Computed values

compound & space group & system & theory & remark & result \\
\hline
HgNaRbF₆ & #149 & - & HSE06 hybrid DFT & doubtful: the cells may differ in a second way, such as a distortion that only some of them made, so their differences needn't come from the stated change & theoretical band gap 0.00 eV \\
CdNa₂SiSe₂S₂ & #5 & - & DFT (PBEsol) & - & effective mass of electrons 0.23 m_0 \\
Zn₂AgBa(112̄0) surface & #160 & film thickness 9.0 Å & HISS & - & work function φ 3.01 eV \\
ReSeTe & - & neutral Se vacancy (VSe) (site 1 of 2) in a sheet, 36-atom cell, chemical potentials of the pure elements & r2SCAN meta-GGA & - & E_f 3.51 eV \\
PdMoTiZr(110) surface & #216 & film thickness 9.1 Å & r2SCAN+SOC & - & work function φ 4.29 eV \\
Sn₂RbBr₅ & #69 & Na substitutional on Rb (NaRb), 1-in-4 replacement & DFT-LDA & doubtful: it includes the strain energy of another functional's geometry & substitution energy E_sub 0.98 eV \\
Pd₂GeO₆ & #12 & 2D form, N = 3 layers & DFT (PBEsol) & - & mh* (harmonic average over directions) 2.164 m_0 \\
Pd4SiP & I41/amd & (110) surface, 8.0 Å film & r2SCAN meta-GGA & doubtful & electronic DOS in a window of about ±0.2 eV centered on the Fermi energy 0.397 states/eV per atom \\
Ga₃NiBa(100) surface & #107 & film thickness 8.8 Å & HSE06 hybrid DFT & - & work function φ 3.37 eV \\
CoHf₃Ge₂(001) surface & #62 & film thickness 15.4 Å & r2SCAN+rVV10 & - & electronic DOS in a window of about ±0.2 eV centered on the Fermi energy 0.672 states/eV per atom \\
V₃C(010) surface & #62 & film thickness 6.5 Å & r2SCAN meta-GGA & - & electronic DOS in a window of about ±0.2 eV centered on the Fermi energy 0.733 states/eV per atom \\
Pt₄YGe & - & (001)-oriented slab, thickness ≈ 14 Å, indices referred to the ordered cell, Lu substituted for the outermost Y & HSE06 hybrid DFT & - & work function φ 4.08 eV \\